With r2SCAN+U+rVV10 shifted to the HSE06 gap, we obtain for nickel(IV) oxide in #194 a zero-frequency electronic refractive index of 2.81, an electronic contribution to the dielectric constant of 7.91, a 589 nm refractive index of 3.16, an optical anisotropy Δn in the long-wavelength limit of 0.681, a Δn at 589 nm of 0.871 and an Abbe coefficient of 6.0.

With DFT (r2SCAN), we obtain for ZrMgSc2N in #123 a ρλ along the worst axis of 27.0 ×10⁻¹⁶ Ω m².

With r2SCAN+rVV10, we obtain for ZrYLa2As4 in #10 an intraband plasma frequency of 3.59 eV, a vF,rms of 7.13 ×10⁵ m/s, a ρλ of 27.4 ×10⁻¹⁶ Ω m², a smallest principal plasma frequency of 3.50 eV, a largest principal plasma frequency of 3.69 eV and a resistivity × MFP along the best axis of 26.2 ×10⁻¹⁶ Ω m².

Calculations on GaRhLa2 in #11 with DFT (r2SCAN) yield an absorptive part of the interband relative permittivity at 0.5 eV of 99, an absorptive part of the interband relative permittivity at 0.75 eV of 62, an absorptive part of the interband relative permittivity at 1 eV of 45, an absorptive part of the interband relative permittivity at 1.25 eV of 32, an absorptive part of the interband relative permittivity at 1.5 eV of 23 and an absorptive part of the interband relative permittivity at 2 eV of 14.

With r2SCAN+rVV10, we obtain for AgBr3 in #166 a m* of holes parallel to the (001) plane of 1.3 m_0 and a mh* along c of 0.92 m_0.

With r2SCAN with spin–orbit coupling, we obtain for ScAgSrSe3 in #62 a valence-band spin splitting Δv of 0.00 meV, a k-linear spin-splitting coefficient of the valence band of 0.00 eV Å, a conduction-band spin splitting of 0.00 meV and a conduction-band spin-splitting coefficient α of 0.00 eV Å.

With DFT (r2SCAN), we obtain for U3Ir3Sb4 in I-43d a formation enthalpy of -0.68 eV atom⁻¹.

With DFT (r2SCAN), we obtain for NiAs-type cobalt monoantimonide a d ln M/d ln V of 7.27 and a bulk modulus of 112 GPa.